Computed values

We ran PBE on CoPt₃Si₈ in Cmmm, no. 65 (on the lattice of CoNi3Si8) and found that its DOS within ~0.4 eV of E_F is 0.133 states/eV per atom.

When HfW₃Mo₂N₆ in P-3m1, no. 164 (+1% biaxial strain in the (0001) plane) is calculated with PBEsol, the DOS within ~0.4 eV of E_F is 0.392 states/eV per atom, the E_strained − E_unstrained is 3.777 meV per atom and the average in-plane stress (tensile positive) is 6.594 GPa.